Ru(0001), with a full layer of H in fcc hollows, recoil ejection of H from the surface, kick along the outward normal to the H atom, which has 3 H-Ru bonds to the surface and is outermost, 1.01 nm² cell at 0 K, one trajectory after a recoil of 2.982 eV by r2SCAN molecular dynamics -> F_restoring on H at t = 2.33 fs 1.92 eV/Å, F_restoring on H at t = 5.17 fs 2.11 eV/Å, F_restoring on H at t = 9.47 fs 0.83 eV/Å, F_restoring on H at t = 14.95 fs 0.34 eV/Å
(2×1)-reconstructed silicon (100) surface with one hydrogen atom bonded to each dimer atom, recoil ejection of H from the surface, kick along the outward normal to the H atom, which has 1 H-Si bond to the surface and is outermost, 1.18 nm² cell at 0 K, one trajectory after a recoil of 3.724 eV by r2SCAN molecular dynamics -> F_restoring on H at t = 2.13 fs 2.88 eV/Å, F_restoring on H at t = 4.9 fs 2.36 eV/Å, F_restoring on H at t = 9.02 fs 0.81 eV/Å, F_restoring on H at t = 14.83 fs 0.34 eV/Å